Within r2SCAN meta-GGA, B<sub>2</sub>AlAs<sub>3</sub> (No. 44) is found to have a hole effective mass m<sub>h</sub>* harmonically averaged over directions of 0.243 m0, a shear modulus (VRH average) of 84.87 GPa, a Young's modulus (Voigt–Reuss–Hill average) of 202.8 GPa, a ν<sub>H</sub> of 0.195 and a theoretical Vickers hardness (H<sub>v</sub>, empirical model) of 12.81 GPa.
Cs<sub>2</sub>Tl<sub>2</sub>Br<sub>3</sub>Cl<sub>3</sub> (No. 42) (+1.6% uniaxial strain along [010]) was studied in DFT (PBEsol) (remark: doubtful), where its hole effective mass m<sub>h</sub>* harmonically averaged over directions equals 0.526 m0.
KYCd<sub>2</sub>Cl<sub>8</sub> (No. 8) was studied in DFT (PBE), where its hole effective mass m<sub>h</sub>* harmonically averaged over directions equals 3.791 m0.
Within rVV10, GeBiSb<sub>3</sub>Te<sub>7</sub> (No. 156) (remark: doubtful: the gap is so narrow that the bands may be inverted) is found to have a hole effective mass m<sub>h</sub>* harmonically averaged over directions of 0.059 m0.
Within DFT (PBE), YIn<sub>2</sub>N<sub>3</sub> (No. 71) (on the lattice of YSc2N3) is found to have a hole effective mass m<sub>h</sub>* harmonically averaged over directions of 0.465 m0.
Within r2SCAN meta-GGA, Ga5AlN6 (P31m) is found to have a hole effective mass m<sub>h</sub>* harmonically averaged over directions of 0.478 m0.
Fe<sub>3</sub>AlO<sub>6</sub> (No. 146) (-0.8% uniaxial strain along [0001]) was studied in DFT (PBE), where its hole effective mass m<sub>h</sub>* harmonically averaged over directions equals 1.349 m0, its highest spin moment of any atom equals 3.775 μB, its E(ε) − E(0) equals 0.507 meV per atom and its σ (uniaxial, tension positive) equals -1.865 GPa.
ordered Sc<sub>0.5</sub>Ga<sub>0.5</sub>N (No. 166) (-1.5% uniaxial strain along [0001]) was studied in DFT (PBE), where its hole effective mass m<sub>h</sub>* harmonically averaged over directions equals 0.713 m0, its E(ε) − E(0) equals 2.891 meV per atom and its σ (uniaxial, tension positive) equals -5.605 GPa.